First-principles data

Calculations on KAu3Sn3 (Pmmn) with PBEsol yield a formation energy of -0.30 eV/atom.
Calculations on NiAs-type AlP with HSE06 (remark: doubtful: it includes the strain energy of another functional's geometry) yield a formation energy of -0.43 eV/atom. When AlP (F-43m) is measured, the formation enthalpy is -166.5 kJ/mol (single crystal, 298 K).
With r2SCAN, we obtain for the neutral calcium self-interstitial (Caᵢ) in NbCa₅N₄F₂ (Amm2) (36-atom supercell, elemental reference states) a formation energy of 1.85 eV.
Calculations on a neutral zinc vacancy defect (Vac_Zn) in ordered Mg₀.₈Zn₀.₂Rh (P4/mmm) (40-atom simulation cell) with HISS yield a density of states within about 0.4 eV of the Fermi level of 0.378 states/eV per atom.